First-principles data

a-SiOCN containing 11 at.% H (Si40O40N18C10H14 cell), reaction Si-N + NH3 → Si-NH2 + H-N of one molecule with one Si-N bond, at one 1.77 Å bond picked as typical, with the attacked Si bonded to 1 O and 3 N, and the leaving N to 3 Si at angles of 119° and 122° to the bond by transition-state theory on r2SCAN+rVV10 (remark: not checked against measurements; the glass is a bond-switching model; the highest of 2 saddles; no tunnelling or back reaction) -> log10 of the pre-exponential factor in s⁻¹ at 900 °C, including the zero-point contribution 11.7
amorphous Si40C44H60 (SiC:H, [H] = 42 at.%), reaction Si-CH3 + H2O → Si-OH + CH4 of one molecule with one Si-CH3 bond, at one 1.85 Å bond picked for a low transition state, with the attacked Si bonded to 4 C, and the leaving C to 3 H and 1 Si at angles of 105°, 111° and 116° to the bond by transition-state theory on r2SCAN+rVV10 (remark: not checked against measurements; the glass is a bond-switching model; no tunnelling or back reaction) -> log10 of the pre-exponential factor in s⁻¹ at 900 °C, including the zero-point contribution 12.5
fluorosilicate glass (SiOF) with 7% F (modelled as Si36F8O68), reaction Si-O + HCl → Si-Cl + H-O of one molecule with one Si-O bond, at one 1.62 Å bond picked as typical, with the attacked Si bonded to 4 O, and the leaving O to 2 Si at an angle of 142° to the bond by transition-state theory on r2SCAN+rVV10 (remark: not checked against measurements; the glass is a bond-switching model; the highest of 2 saddles; no tunnelling or back reaction) -> log10 of the pre-exponential factor in s⁻¹ at 25 °C, including the zero-point contribution 11.8, log₁₀ of the elementary-step rate constant in s⁻¹ once the molecule has reached the bond, at 400 °C -4.0, decadic logarithm of the rate in s⁻¹, normalised per bond, with the dissolved molecules in equilibrium with 1 bar of gas at 400 °C -6.7, log10 of the pre-exponential factor in s⁻¹ at 400 °C, including the zero-point contribution 11.3, log₁₀ of the elementary-step rate constant in s⁻¹ once the molecule has reached the bond, at 900 °C 2.4, decadic logarithm of the rate in s⁻¹, normalised per bond, with the dissolved molecules in equilibrium with 1 bar of gas at 900 °C -1.5
amorphous SiO2 with one OH group to six Si (modelled as Si36O75H6), reaction Si-OH + HF → Si-F + H2O of one molecule with one Si-OH bond, at one 1.61 Å bond picked as typical, with the attacked Si bonded to 4 O, and the leaving O to 1 H and 1 Si at an angle of 124° to the bond by transition-state theory on r2SCAN+rVV10 (remark: not checked against measurements; the glass is a bond-switching model; the highest of 2 saddles; no tunnelling or back reaction) -> log10 of the pre-exponential factor in s⁻¹ at 25 °C, including the zero-point contribution 13.0, log₁₀ of the elementary-step rate constant in s⁻¹ once the molecule has reached the bond, at 400 °C 3.5, decadic logarithm of the rate in s⁻¹, normalised per bond, with the dissolved molecules in equilibrium with 1 bar of gas at 400 °C 1.2, log10 of the pre-exponential factor in s⁻¹ at 400 °C, including the zero-point contribution 12.5, log₁₀ of the elementary-step rate constant in s⁻¹ once the molecule has reached the bond, at 900 °C 7.2, decadic logarithm of the rate in s⁻¹, normalised per bond, with the dissolved molecules in equilibrium with 1 bar of gas at 900 °C 3.0
Si32C16O48H32 supercell representing OSG (SiCOH) with one CH2 bridge per three oxygen bridges, reaction Si-O + H2O → Si-OH + H-O of one molecule with one Si-O bond, at one 1.62 Å bond picked for a low product, with the attacked Si bonded to 4 O, and the leaving O to 2 Si at an angle of 162° to the bond by transition-state theory on r2SCAN+rVV10 (remark: not checked against measurements; the glass is a bond-switching model; no tunnelling or back reaction) -> log10 of the pre-exponential factor in s⁻¹ at 25 °C, including the zero-point contribution 13.5, log₁₀ of the elementary-step rate constant in s⁻¹ once the molecule has reached the bond, at 400 °C 2.6, decadic logarithm of the rate in s⁻¹, normalised per bond, with the dissolved molecules in equilibrium with 1 bar of gas at 400 °C -1.7, log10 of the pre-exponential factor in s⁻¹ at 400 °C, including the zero-point contribution 12.5, log₁₀ of the elementary-step rate constant in s⁻¹ once the molecule has reached the bond, at 900 °C 6.5, decadic logarithm of the rate in s⁻¹, normalised per bond, with the dissolved molecules in equilibrium with 1 bar of gas at 900 °C 1.2
amorphous SiO2, reaction Si-O + HBr → Si-Br + H-O of one molecule with one Si-O bond, at one 1.63 Å bond picked for a low transition state, with the attacked Si bonded to 4 O, and the leaving O to 2 Si at an angle of 122° to the bond by transition-state theory on r2SCAN+rVV10 (remark: not checked against measurements; a learned potential made the glass; rough, as the saddle's unstable mode wasn't resolved; no tunnelling or back reaction) -> log10 of the pre-exponential factor in s⁻¹ at 900 °C, including the zero-point contribution 10.5
OSG (SiCOH) with two methyl groups per three Si atoms (modeled as Si27C18O45H54), reaction Si-CH3 + CH3OH → Si-OCH3 + CH4 of one molecule with one Si-CH3 bond, at one 1.85 Å bond picked as typical, with the attacked Si bonded to 3 O and 1 C, and the leaving C to 3 H and 1 Si at angles of 111°, 111° and 111° to the bond by transition-state theory on r2SCAN+rVV10 (remark: not checked against measurements; the glass is a bond-switching model; no tunnelling or back reaction) -> log10 of the pre-exponential factor in s⁻¹ at 25 °C, including the zero-point contribution 14.7, log₁₀ of the elementary-step rate constant in s⁻¹ once the molecule has reached the bond, at 400 °C -3.1, decadic logarithm of the rate in s⁻¹, normalised per bond, with the dissolved molecules in equilibrium with 1 bar of gas at 400 °C -8.8, log10 of the pre-exponential factor in s⁻¹ at 400 °C, including the zero-point contribution 13.6, log₁₀ of the elementary-step rate constant in s⁻¹ once the molecule has reached the bond, at 900 °C 3.7, decadic logarithm of the rate in s⁻¹, normalised per bond, with the dissolved molecules in equilibrium with 1 bar of gas at 900 °C -3.0
organosilicate glass (SiCOH) with CH3/Si = 1/3 (Si30C10O55H30 model), reaction Si-CH3 + H2 → Si-H + CH4 of one molecule with one Si-CH3 bond, at one 1.83 Å bond picked for a low transition state, with the attacked Si bonded to 3 O and 1 C, and the leaving C to 3 H and 1 Si at angles of 107°, 112° and 113° to the bond by transition-state theory on r2SCAN+rVV10 (remark: not checked against measurements; the glass is a bond-switching model; other bonds change too; no tunnelling or back reaction) -> log10 of the pre-exponential factor in s⁻¹ at 900 °C, including the zero-point contribution 8.1
amorphous silicon nitride with 20 at.% incorporated H (SiN:H, simulated as Si44N62H26), reaction Si-N + HF → Si-F + H-N of one molecule with one Si-N bond, at one 1.76 Å bond picked as typical, with the attacked Si bonded to 4 N, and the leaving N to 3 Si at angles of 120° and 122° to the bond by transition-state theory on r2SCAN+rVV10 (remark: not checked against measurements; the glass is a bond-switching model; the highest of 2 saddles; rough, as the saddle's unstable mode wasn't resolved; the attacked bond doesn't fully break; a higher saddle may lie on the way; no tunnelling or back reaction) -> log10 of the pre-exponential factor in s⁻¹ at 900 °C, including the zero-point contribution 12.4
amorphous SiOC (9 at.% C, no H, modeled as Si42C10O64), reaction Si-C + H2O → Si-OH + H-C of one molecule with one Si-C bond, at one 1.87 Å bond picked as typical, with the attacked Si bonded to 2 O and 2 C, and the leaving C to 4 Si at angles of 101°, 105° and 127° to the bond by transition-state theory on r2SCAN+rVV10 (remark: not checked against measurements; the glass is a bond-switching model; no tunnelling or back reaction) -> log10 of the pre-exponential factor in s⁻¹ at 25 °C, including the zero-point contribution 14.5, log₁₀ of the elementary-step rate constant in s⁻¹ once the molecule has reached the bond, at 400 °C -3.7, decadic logarithm of the rate in s⁻¹, normalised per bond, with the dissolved molecules in equilibrium with 1 bar of gas at 400 °C -12.2, log10 of the pre-exponential factor in s⁻¹ at 400 °C, including the zero-point contribution 13.3, log₁₀ of the elementary-step rate constant in s⁻¹ once the molecule has reached the bond, at 900 °C 3.1, decadic logarithm of the rate in s⁻¹, normalised per bond, with the dissolved molecules in equilibrium with 1 bar of gas at 900 °C -4.9
hydrogenated amorphous silicon carbonitride (SiCN:H) with 39% H (modelled as Si36N22C28H54), reaction Si-N + HBr → Si-Br + H-N of one molecule with one Si-N bond, at one 1.77 Å bond picked for a low transition state, with the attacked Si bonded to 1 H, 1 N and 2 C, and the leaving N to 1 H and 2 Si at angles of 114° and 121° to the bond by transition-state theory on r2SCAN+rVV10 (remark: not checked against measurements; the glass is a bond-switching model; the highest of 2 saddles; no tunnelling or back reaction) -> log10 of the pre-exponential factor in s⁻¹ at 900 °C, including the zero-point contribution 10.6
BSG dielectric containing four boron atoms per 15 silicon atoms (represented by Si30B8O72), reaction Si-O + H2O → Si-OH + H-O of one molecule with one Si-O bond, at one 1.62 Å bond picked for a low transition state, with the attacked Si bonded to 4 O, and the leaving O to 2 Si at an angle of 149° to the bond by transition-state theory on r2SCAN+rVV10 (remark: not checked against measurements; the glass is a bond-switching model; no tunnelling or back reaction) -> log10 of the pre-exponential factor in s⁻¹ at 25 °C, including the zero-point contribution 13.8, log₁₀ of the elementary-step rate constant in s⁻¹ once the molecule has reached the bond, at 400 °C 6.5, decadic logarithm of the rate in s⁻¹, normalised per bond, with the dissolved molecules in equilibrium with 1 bar of gas at 400 °C 0.6, log10 of the pre-exponential factor in s⁻¹ at 400 °C, including the zero-point contribution 12.7, log₁₀ of the elementary-step rate constant in s⁻¹ once the molecule has reached the bond, at 900 °C 8.8, decadic logarithm of the rate in s⁻¹, normalised per bond, with the dissolved molecules in equilibrium with 1 bar of gas at 900 °C 2.6
phosphosilicate glass with one P to eight Si (modelled as Si32P4O74), reaction P-O + H2 → P-H + H-O of one molecule with one P-O bond, at one 1.55 Å bond picked for a low transition state, with the attacked P bonded to 4 O, and the leaving O to 1 P and 1 Si at an angle of 147° to the bond by transition-state theory on r2SCAN+rVV10 (remark: not checked against measurements; the glass is a bond-switching model; the highest of 2 saddles; the H passes by way of another atom; a higher saddle may lie on the way; no tunnelling or back reaction) -> log10 of the pre-exponential factor in s⁻¹ at 900 °C, including the zero-point contribution 11.3
vitreous Na2Si2O5, reaction Si-O + H2O → Si-OH + H-O of one molecule with one Si-O bond, at one 1.57 Å bond picked for a low transition state, with the attacked Si bonded to 4 O, and the leaving O to 1 Si and 3 Na at angles of 92°, 100° and 147° to the bond by transition-state theory on r2SCAN+rVV10 (remark: not checked against measurements; a learned potential made the glass; other bonds change too; includes the molecule's move from another atom, where it may react more easily; the attacked bond doesn't fully break; no tunnelling or back reaction) -> log10 of the pre-exponential factor in s⁻¹ at 25 °C, including the zero-point contribution 14.6, log10 of the pre-exponential factor in s⁻¹ at 400 °C, including the zero-point contribution 13.7, log10 of the pre-exponential factor in s⁻¹ at 900 °C, including the zero-point contribution 13.4
organosilicate glass (SiCOH) with one methyl group to each Si (modelled as Si22C22O33H66), reaction Si-O + H2 → Si-H + H-O of one molecule with one Si-O bond, at one 1.64 Å bond picked as typical, with the attacked Si bonded to 2 O and 2 C, and the leaving O to 2 Si at an angle of 149° to the bond by transition-state theory on r2SCAN+rVV10 (remark: not checked against measurements; the glass is a bond-switching model; no tunnelling or back reaction) -> log10 of the pre-exponential factor in s⁻¹ at 900 °C, including the zero-point contribution 10.6
amorphous SiOₓ with x = 1.75 (modelled as Si40O70), reaction Si-O + HF → Si-F + H-O of one molecule with one Si-O bond, at one 1.63 Å bond picked as typical, with the attacked Si bonded to 3 O and 1 Si, and the leaving O to 2 Si at an angle of 147° to the bond by transition-state theory on r2SCAN+rVV10 (remark: not checked against measurements; the glass is a bond-switching model; the attacked bond doesn't fully break; no tunnelling or back reaction) -> log10 of the pre-exponential factor in s⁻¹ at 25 °C, including the zero-point contribution 12.9, log₁₀ of the elementary-step rate constant in s⁻¹ once the molecule has reached the bond, at 400 °C 0.6, decadic logarithm of the rate in s⁻¹, normalised per bond, with the dissolved molecules in equilibrium with 1 bar of gas at 400 °C -3.5, log10 of the pre-exponential factor in s⁻¹ at 400 °C, including the zero-point contribution 12.4, log₁₀ of the elementary-step rate constant in s⁻¹ once the molecule has reached the bond, at 900 °C 5.5, decadic logarithm of the rate in s⁻¹, normalised per bond, with the dissolved molecules in equilibrium with 1 bar of gas at 900 °C 0.4
amorphous Si28B6P4O75 (BPSG, 3 B : 2 P : 14 Si), reaction Si-O + H2 → Si-H + H-O of one molecule with one Si-O bond, at one 1.62 Å bond picked for a low product, with the attacked Si bonded to 4 O, and the leaving O to 1 B and 1 Si at an angle of 121° to the bond by transition-state theory on r2SCAN+rVV10 (remark: not checked against measurements; the glass is a bond-switching model; other bonds change too; no tunnelling or back reaction) -> log10 of the pre-exponential factor in s⁻¹ at 25 °C, including the zero-point contribution 9.9, log₁₀ of the elementary-step rate constant in s⁻¹ once the molecule has reached the bond, at 400 °C -6.8, log10 of the pre-exponential factor in s⁻¹ at 400 °C, including the zero-point contribution 9.8, log₁₀ of the elementary-step rate constant in s⁻¹ once the molecule has reached the bond, at 900 °C 0.1, log10 of the pre-exponential factor in s⁻¹ at 900 °C, including the zero-point contribution 9.7
hydrogenated amorphous SiCN with 21 atomic percent hydrogen (simulated as Si46N32C26H28), reaction Si-H + H2O → Si-OH + H2 of one molecule with one Si-H bond, at one 1.49 Å bond picked for a low transition state and for a low product, with the attacked Si bonded to 1 H and 3 N, and the leaving H to 1 Si by transition-state theory on r2SCAN+rVV10 (remark: not checked against measurements; the glass is a bond-switching model; no tunnelling or back reaction) -> log10 of the pre-exponential factor in s⁻¹ at 25 °C, including the zero-point contribution 13.7, log10 of the pre-exponential factor in s⁻¹ at 400 °C, including the zero-point contribution 12.6, log10 of the pre-exponential factor in s⁻¹ at 900 °C, including the zero-point contribution 12.2
vitreous Zn2SiO4, reaction Si-O + HF → Si-F + H-O of one molecule with one Si-O bond, at one 1.64 Å bond picked for a low transition state, with the attacked Si bonded to 4 O, and the leaving O to 1 Si and 2 Zn at angles of 108° and 125° to the bond by transition-state theory on r2SCAN+rVV10 (remark: not checked against measurements; a learned potential made the glass; other bonds change too; the molecule is no longer intact at the start; rough, as the saddle's unstable mode wasn't resolved; a higher saddle may lie on the way; no tunnelling or back reaction) -> log10 of the pre-exponential factor in s⁻¹ at 25 °C, including the zero-point contribution 12.0, log10 of the pre-exponential factor in s⁻¹ at 400 °C, including the zero-point contribution 12.6, log10 of the pre-exponential factor in s⁻¹ at 900 °C, including the zero-point contribution 12.8
vitreous TiO2, reaction Ti-O + NH3 → Ti-NH2 + H-O of one molecule with one Ti-O bond, at one 1.92 Å bond picked for a low transition state, with the attacked Ti bonded to 5 O, and the leaving O to 3 Ti at angles of 105° and 114° to the bond by transition-state theory on r2SCAN+rVV10 (remark: not checked against measurements; a learned potential made the glass; other bonds change too; includes the molecule's move from another atom, where it may react more easily; the attacked bond doesn't fully break; no tunnelling or back reaction) -> log10 of the pre-exponential factor in s⁻¹ at 25 °C, including the zero-point contribution 14.6, log10 of the pre-exponential factor in s⁻¹ at 400 °C, including the zero-point contribution 13.5, log10 of the pre-exponential factor in s⁻¹ at 900 °C, including the zero-point contribution 13.2
amorphous Al2O3, reaction Al-O + H2O → Al-OH + H-O of one molecule with one Al-O bond, at one 1.83 Å bond picked for a low transition state and for a low product, with the attacked Al bonded to 5 O, and the leaving O to 3 Al at angles of 118° and 148° to the bond by transition-state theory on r2SCAN+rVV10 (remark: not checked against measurements; a learned potential made the glass; other bonds change too; no tunnelling or back reaction) -> log10 of the pre-exponential factor in s⁻¹ at 25 °C, including the zero-point contribution 13.2, log10 of the pre-exponential factor in s⁻¹ at 400 °C, including the zero-point contribution 13.1, log10 of the pre-exponential factor in s⁻¹ at 900 °C, including the zero-point contribution 13.1
vitreous Y2Si2O7, reaction Y-O + H2O → Y-OH + H-O of one molecule with one Y-O bond, at one 2.26 Å bond picked for a low product, with the attacked Y bonded to 8 O, and the leaving O to 1 Si and 2 Y at angles of 98° and 141° to the bond by transition-state theory on r2SCAN+rVV10 (remark: not checked against measurements; a learned potential made the glass; other bonds change too; the attacked bond doesn't fully break; a higher saddle may lie on the way; no tunnelling or back reaction) -> log10 of the pre-exponential factor in s⁻¹ at 25 °C, including the zero-point contribution 15.0, log10 of the pre-exponential factor in s⁻¹ at 400 °C, including the zero-point contribution 14.0, log10 of the pre-exponential factor in s⁻¹ at 900 °C, including the zero-point contribution 13.7
amorphous Si4O5N2, reaction Si-N + NH3 → Si-NH2 + H-N of one molecule with one Si-N bond, at one 1.76 Å bond picked as typical, with the attacked Si bonded to 3 O and 1 N, and the leaving N to 3 Si at angles of 111° and 119° to the bond by transition-state theory on r2SCAN+rVV10 (remark: not checked against measurements; a learned potential made the glass; a higher saddle may lie on the way; no tunnelling or back reaction) -> log10 of the pre-exponential factor in s⁻¹ at 25 °C, including the zero-point contribution 13.6, log₁₀ of the elementary-step rate constant in s⁻¹ once the molecule has reached the bond, at 400 °C -6.6, decadic logarithm of the rate in s⁻¹, normalised per bond, with the dissolved molecules in equilibrium with 1 bar of gas at 400 °C -14.2, log10 of the pre-exponential factor in s⁻¹ at 400 °C, including the zero-point contribution 12.7, log₁₀ of the elementary-step rate constant in s⁻¹ once the molecule has reached the bond, at 900 °C 1.3, decadic logarithm of the rate in s⁻¹, normalised per bond, with the dissolved molecules in equilibrium with 1 bar of gas at 900 °C -6.0